First-principles data

HfIr2Zn (110) surface in Fm-3m, film 8.8 angstroms in thickness | DFT (r2SCAN) | electronic DOS in a window of about ±0.2 eV centered on the Fermi energy: 0.451 states/eV per atom
Ru2Al3 in I4/mmm, Ni_Al (next to 9 Al and 5 Ru), 1/27 substitution | DFT (r2SCAN) | electronic DOS in a window of about ±0.4 eV centered on the Fermi energy: 0.404 states/eV per atom
CaMg2P2O8 in P-3 | DFT-PBEsol | lowest Γ-point phonon frequency excluding acoustic modes (imaginary reported as negative): 80.12 1/cm
Ga6Al2P4Sb3As in Cm | DFT-PBEsol | average volume per atom: 23.4 Å³/atom
LaPd2ZnHg in F222 | DFT (r2SCAN) | polycrystalline shear wave velocity: 1.232 km/s | elastic Debye temperature θD: 151.2 K
Ni4AuAgIn6 in P2/m | BEEF-vdW | electronic DOS in a window of about ±0.4 eV centered on the Fermi energy: 0.464 states/eV per atom
PdCu4In in F-43m, Ga_In, 1/4 substitution | r2SCAN+SOC | ΔE_sub: 0.44 eV
Ba3AlN3 in P6_3/m | DD-r2SCANH | calculated maximum bandgap in the neighbourhood of the Fermi energy: 1.393 eV | calculated energy of the lowest unoccupied state relative to the highest occupied state: 1.393 eV
HfSn2S3Se3, Pb_Sn (next to 4 S and 2 Se) in a sheet, 25% Pb doping | DFT (LDA) | electron affinity χ: 6.14 eV
Co2Si in Pnma, Fe substituting for Si, 1 in 8 | DFT (r2SCAN) | ΔE_sub: 1.28 eV
YAu4Sn in P4/mmm, Va_Y⁰, relative to the pure elements, supercell of 24 atoms | PET-OMat-S (machine-learned potential) | defect formation enthalpy ΔHf: 3.58 eV
CoPdAs6 in C2/m, Va_Pd⁰, supercell of 32 atoms | DFT-PBEsol | electronic DOS in a window of about ±0.4 eV centered on the Fermi energy: 0.332 states/eV per atom
Mg3Pt4Zn in Fmmm | DFT-PBEsol | electronic DOS in a window of about ±0.4 eV centered on the Fermi energy: 0.227 states/eV per atom
two-layer pseudowollastonite (calcium metasilicate), Sb_Ca (site 2 of 2), 1/6 substitution | DFT (LDA) | calculated maximum bandgap in the neighbourhood of the Fermi energy: 2.574 eV | calculated energy of the lowest unoccupied state relative to the highest occupied state: 0.310 eV
Ti4NbAl11 in P4mm, Ta_Nb, 1/4 substitution | vdW-DF-C09 (remark: doubtful: it includes the strain energy of another functional's geometry) | ΔE_sub: 0.23 eV
TaCo6Ge6 in P6/mmm | PET-OMat-S (machine-learned potential) | formation energy: -0.21 eV atom⁻¹